DFT results

At the HSE level, orthorhombic CdInCrO4 (No. 74) shows a theoretical bandgap of 2.9 eV.